Calculated properties

Al(N(CH3)2)3 adsorbed on Al/Sc-terminated Al3Sc(111) precovered with 7.9 Br per nm², 2.03 nm² cell by rev-vdW-DF2 → Al–N bond distance in the adsorbate 1.79 angstrom, C–N bond distance in the adsorbate 1.45 angstrom